DFT (r2SCAN) gives an extra Ar atom in amorphous TiSi (mean over cells, at the highest saddle of the easiest endless path) (remark: a learned potential made the glass) a minimum Ar–host separation of 2.31 angstrom and a number of host atoms coordinating Ar of 4.